Calculated properties

We ran GGA-PBEsol on BaCu (space group P63/mmc) and found that its ρ_calc is 4.98 g/cm³, its decomposition energy (negative if stable) is -32 meV atom⁻¹ and its density of states at the Fermi level is 0.53 per eV per atom.

When La5Si2HI (space group I4/mcm) is calculated with r²SCAN, the ρ_calc is 5.81 g/cm³, the decomposition energy (negative if stable) is 97 meV atom⁻¹ and the E_coh is 4.38 eV atom⁻¹.

We ran r²SCAN on K₃Cu₃W₂S₇ (space group P2₁) and found that its ρ_calc is 3.86 g/cm³, its decomposition energy (negative if stable) is 37 meV atom⁻¹ and its E_coh is 4.25 eV atom⁻¹.

When YbIr₃Ge₂ (space group Imma) is calculated with r²SCAN, the ρ_calc is 14.58 g/cm³, the decomposition energy (negative if stable) is 42 meV atom⁻¹, the E_coh is 5.80 eV atom⁻¹ and the density of states at the Fermi level is 0.97 per eV per atom.

We ran r²SCAN on YNi3 (space group P3m1) and found that its ρ_calc is 7.79 g/cm³, its decomposition energy (negative if stable) is 35 meV atom⁻¹, its E_coh is 4.83 eV atom⁻¹ and its density of states at the Fermi level is 0.79 per eV per atom.

When BaZr₂As (space group Cmcm) is calculated with r²SCAN, the ρ_calc is 5.23 g/cm³, the decomposition energy (negative if stable) is 104 meV atom⁻¹, the E_coh is 4.81 eV atom⁻¹ and the density of states at the Fermi level is 0.75 per eV per atom.

We ran r²SCAN on Ta19Nb4TlBi (space group P4mm) and found that its ρ_calc is 14.76 g/cm³, its decomposition energy (negative if stable) is 43 meV atom⁻¹, its E_coh is 7.23 eV atom⁻¹ and its density of states at the Fermi level is 1.15 per eV per atom.

We ran r²SCAN on Y₂Si₄N₇ (space group Cm) and found that its ρ_calc is 4.05 g/cm³, its decomposition energy (negative if stable) is 65 meV atom⁻¹ and its E_coh is 6.10 eV atom⁻¹.